Calculated properties

formula & symmetry & functional & mean energy of a set of vacancies [eV] \\
\hline
WIr$_2$ & Cmcm, no. 63 & DFT-r2SCAN & 2.65 \\
Th$_2$Tc$_2$CoNiSi$_4$ & Ibam, no. 72 & DFT-r2SCAN & 2.38 \\
CaGa & Pnma & DFT-r2SCAN & 1.46 \\
Ti$_2$Si & P$\bar{6}$2m, no. 189 & DFT-r2SCAN & 2.20 \\
ScFe$_2$ & Fd$\bar{3}$m, no. 227 & DFT-PBEsol & 2.79 \\
V$_5$Ru & Cmmm, no. 65 & DFT-r2SCAN & 2.98 \\
Ta$_3$Co$_2$Ni$_4$ & I4/mmm, no. 139 & DFT-r2SCAN & 2.14 \\
La$_6$AgSb$_5$ & Cmcm, no. 63 & DFT-r2SCAN & 1.25 \\
Sc$_2$Ti$_3$Si$_4$ & Pnma, no. 62 & DFT-r2SCAN & 2.33 \\
LaAlSi & I4$_1$md, no. 109 & DFT-r2SCAN & 1.73 \\
CeThSb2 & R-3m & DFT-r2SCAN & 2.30 \\
TiMoTc2 & Fm-3m & DFT-r2SCAN & 2.83 \\